Formula; System; Functional; Remark; Result
CH3CH2I* → CH2CH2I* + H*, Ru(0001), 3.1 Me-amd nm⁻² precoverage; 1.59 nm² cell, Me-amd: N,N'-dimethylacetamidinate; RPBE//rev-vdW-DF2; "only an estimate, as no saddle converged; a reactant or product has no intact minimum; the clean surface's cell may differ in width; the clean surface's value is doubtful; further bonds break past the saddle"; change in apparent activation energy relative to the clean surface, both measured from the gas phase 2.91 eV
otherwise clean AlN(10-10); "reaction GaCl3(g) + NH2* → NH(GaCl2)* + HCl(g) (exchange with a surface group; the two bonds swap partners) at a surface Al atom, a neighbouring N bears H, 1.23 nm² cell"; r2SCAN+rVV10; "the reference surface relaxed to a lower form; the saddle covers only part of the step; the surface rearranged as it relaxed"; "Bader charge on the reacting N atom in the transition state -1.72 e; Bader charge on the reacting H atom in the transition state 0.40 e; Bader charge on the reacting Ga atom in the transition state 1.65 e; Bader charge on the reacting Cl atom in the transition state -0.54 e"